Simulation summary

The band of the skeletal bend at C bonded to three C and N (mixed with the skeletal bend at Mo bonded to three N and O; rock of CH3 bonded to C; the 3rd highest in wavenumber of 3 such; 4 modes per cell) at the reacting site after the step O-H* + Mo(NtBu)2(NMe2)2 → O-Mo(NtBu)2(NMe2)* + HNMe2 on OH-terminated α-cristobalite SiO2(101) with 4.9 single Si-OH groups per nm² (1.6 nm² cell) was studied in rev-vdW-DF2 (remark: not checked against measurements; the product may have lower forms; less sure, as it couples to atoms that were held), where its IIR per cell (E ⊥ surface) equals 9.3 km/mol.
The band of the wag of PH2 bonded to Si (one mode per cell) at the reacting site after the step PH3(g) → PH2* + H* (at the two atoms of one dimer (bare Si and bare C)) on bare silicon (001) surface with a 2×1 reconstruction (2.4 nm² cell) was studied in r2SCAN+rVV10 (remark: not checked against measurements; this method's intensities are noisy on Si and Ge, and weak ones by twofold or more; the product may have lower forms), where its IIR per cell (E ⊥ surface) equals 0.0 km/mol.